Formula & Space group & System & Method & Result & expt. \\
\hline
L12 MnNi$_3$ & Pm$\bar{3}$m & - & r²SCAN & electronic DOS in a window of about ±0.4 eV centered on the Fermi energy 0.672 states/eV per atom; degree of spin polarisation around E$_F$ -24.92 %; largest on-site spin moment 3.619 Bohr magnetons & ordered moment 3.15 μB (for Mn, atomically ordered alloy, approximate value) \\
Sc$_4$Rh$_2$Ga & R$\bar{3}$m & zinc substituting for gallium, site fraction 1/4 & r2SCAN+SOC & electronic DOS in a window of about ±0.4 eV centered on the Fermi energy 0.588 states/eV per atom & - \\
Ta$_3$W$_2$Mo$_3$P$_8$ & Pm & - & WC & electronic DOS in a window of about ±0.4 eV centered on the Fermi energy 0.401 states/eV per atom & - \\
Nb$_2$Te & C2/m & iodine substituting for tellurium (site 2 of 2), site fraction 1/12 & BLYP & electronic DOS in a window of about ±0.4 eV centered on the Fermi energy 0.661 states/eV per atom & - \\
MnRh$_4$NiGa$_2$ & P4/mmm & cobalt substituting for nickel, site fraction 1/4 & r²SCAN & electronic DOS in a window of about ±0.4 eV centered on the Fermi energy 0.435 states/eV per atom; degree of spin polarisation around E$_F$ -27.80 %; net spin magnetic moment per cell 28.61 Bohr magnetons; largest on-site spin moment 3.947 Bohr magnetons & - \\
La3Al2O7 & I4/mmm & - & PBEsol & electronic DOS in a window of about ±0.4 eV centered on the Fermi energy 0.227 states/eV per atom & - \\
Ru$_3$CoNi$_2$Al$_6$ & Amm2 & palladium substituting for ruthenium (next to 8 Al, 2 Co, 1 Ni and 3 Ru), site fraction 1/6 & r2SCAN+SOC & electronic DOS in a window of about ±0.4 eV centered on the Fermi energy 0.347 states/eV per atom & - \\
NbW$_3$Se$_5$Te$_3$ & P3m1 & phosphorus substituting for selenium (site 3 of 5), site fraction 1/15 & HSE12s & electronic DOS in a window of about ±0.4 eV centered on the Fermi energy 0.316 states/eV per atom & - \\
HfTiMoC2N & Imm2 & - & HSE06 & electronic DOS in a window of about ±0.4 eV centered on the Fermi energy 0.268 states/eV per atom; ΔH$_{mix}$ relative to Hf$_2$MoC$_2$N (Imm2) and Ti$_2$MoC$_2$N (Imm2) 6.050 meV per atom & - \\
Mg$_5$Ag$_4$Cu & P4/mmm & - & r²SCAN & electronic DOS in a window of about ±0.4 eV centered on the Fermi energy 0.263 states/eV per atom & - \\
FeCoPt$_6$ & Fm$\bar{3}$m & - & HISS & electronic DOS in a window of about ±0.4 eV centered on the Fermi energy 0.331 states/eV per atom; degree of spin polarisation around E$_F$ 11.36 %; largest on-site spin moment 3.842 Bohr magnetons & - \\
Zr$_4$TaNb$_3$N$_8$ & Amm2 & - & HSE06 & electronic DOS in a window of about ±0.4 eV centered on the Fermi energy 0.317 states/eV per atom & - \\